compound	symmetry	system	method	zinc-67 nuclear quadrupole coupling constant (NQCC) [MHz]	site spin magnetisation (Voronoi-cell integration) [electrons]
wurtzite zinc monoxide	-	V_Zn–H_i pair, charge 0, spin 1/2, about C1 symmetry, nucleus: Zn with 4 O at 1.94 to 2.00 Å, 2.0 Å from the atom with the most spin, the lower in isotropic coupling's size of 2 such	PBEsol on HSE06 geometries	11.7	0.012
indium gallium zinc oxide (InGaZnO4)	P2/m, no. 10	F_O–N_O pair, Ga and Zn ordered in rows, charge +1, spin 1/2, on the O site with 2 Ga and 2 Zn at a mean 2.03 Å and the O site with 3 In and 1 Zn at a mean 2.12 Å, about Cs symmetry, nucleus: Zn with 3 O at 1.94 to 2.15 Å, 1 N at 1.95 Å and 1 F at 2.20 Å, 1.95 Å from the atom with the most spin	DD-PBE0 on HSE06 geometries	29.2	0.005